First-principles data

formula & symmetry & system & experiment & theory & remark & bulk modulus [GPa] \\
\hline
B1 silver(I) chloride & - & - & bulk modulus 44.04 GPa (face centered cubic) & DFT (PBEsol) & - & 57 \\
Sc₂BiSe & Pmmn & - & - & HSE06 hybrid DFT & - & 75 \\
Zr₈NiPtGa₂ & P422 & - & - & MACE-MPA-0 (machine-learned potential) & - & 111 \\
ScZr4TiGe4 & P4/m & on the lattice of ScZr4TiSi4 & - & DFT (PBEsol) & - & 152 \\
LiH₃NCl & P2₁ & - & - & MACE-MPA-0+D3(BJ) (machine-learned potential) & - & 20 \\
Hf₆IrCo & I4/mmm & - & - & MACE-MPA-0 (machine-learned potential) & - & 129 \\
CdHg₃S₃Se & Amm2 & - & - & Stillinger-Weber (force field) & - & 63 \\
Y₃Cu₄Ge₄ & Immm & - & - & DFT (PBEsol) & - & 110 \\
Au₆Sn₅ & C2/m & - & - & MACE-MPA-0 (machine-learned potential) & - & 55 \\
Cu2HgGeTe4 & Aem2 & - & - & PET-MAD-S 1.6 (machine-learned potential) & - & 47 \\
NbCr2B4 & Immm & - & - & MACE-MPA-0 (machine-learned potential) & - & 300 \\
BaLi₂O₂ & I4₁/amd & - & - & WC & - & 65 \\
Au₅Pt & P6̄2m & - & - & r2SCAN meta-GGA & - & 168 \\
ZrPd₂NiSi₄ & Pm & - & - & MACE-MPA-0 (machine-learned potential) & - & 130 \\
Zn₂SbNi₃O₈ & R3̄m & - & - & PET-OMat-S (machine-learned potential) & not the ground state & 148 \\
Mg₂CdHgTe₄ & I4̄ & - & - & PET-OMat-S (machine-learned potential) & - & 36 \\
W₂MoGe₆ & C222 & - & - & r2SCAN meta-GGA & - & 184 \\
C₁₀H₇As₃ & P1̄ & - & - & rVV10 & - & 12 \\
Mg₅FeNi₂O₈ & P4/mmm & - & - & r2SCAN meta-GGA & not the ground state & 181 \\
CdSc₂SnO₆ & R3 & at the lattice parameters of MgSc₂SnO₆ & - & r2SCAN meta-GGA & - & 232 \\
WTi₂O₆ & C2 & - & - & MACE-MPA-0 (machine-learned potential) & doubtful: it relaxed to a cell whose proportions differ from the given one's by over 8% & 44 \\
Ti₃TaCo₄Al₄ & Pmm2 & - & - & PET-OMat-S (machine-learned potential) & - & 142 \\
Y₂S₂Se & Immm & - & - & r2SCAN meta-GGA & - & 55 \\
InAu₂Sb₃ & Imm2 & - & - & PET-OMat-S (machine-learned potential) & - & 55 \\